Simulation summary

Formula  Symmetry  System  Functional  Remark  Result
AuN2Se  No. 2  -  rev-vdW-DF2  -  volume 24 Å3/atom
NiSn2(010) slab  No. 62  4.0 Å thin film  PBEsol  -  surface energy γ 1.0 J/m^2
Ti5PdSb2  No. 140  -  SG4  -  calculated band gap Eg 0.0 eV
ordered NbSe1.5Te0.5  No. 187  neutral tellurium-site vacancy (VTe), simulation box of 36 atoms  rVV10  -  electronic density of states near the Fermi level (within about 0.4 eV) 0.721 states/eV per atom
La4NS3Cl3  P63mc  O substituting for N, 1 in 4  HSE06  -  calculated largest energy gap near the Fermi level 3.932 eV; calculated E_gap (HOMO-LUMO) 0.000 eV
Ca4Cu3AgTe4F4  No. 121  -  LAK  doubtful  me* 0.29 m₀
PdFeCl4  I-4  Cr substituting for Fe, 1 in 4  r2SCAN  doubtful  cell spin magnetic moment 14.07 μ_B
CaThI6  No. 148  neutral calcium-on-thorium antisite (CaTh), relative to the pure elements, supercell of 32 atoms  PET-OMat-S (machine-learned potential)  -  formation energy 3.0 eV
FeCo3  R-3m  (11-20) surface, 6.2 Å film  r2SCAN  -  surface energy γ 2.6 J/m^2
double perovskite Y2CoMnO6(010) slab  -  5.6 Å thin film  r²SCAN+rVV10  -  ionization potential (IP) 5.4 eV
V4Ni2P3(010) slab  No. 38  10.5 Å thin film  HISS  -  work function 4.1 eV
Sr2Pt4Zn3In  P-4m2  neutral In-on-Sr antisite, 30-atom cell  OFR2  -  electronic density of states near the Fermi level (within about 0.4 eV) 0.351 states/eV per atom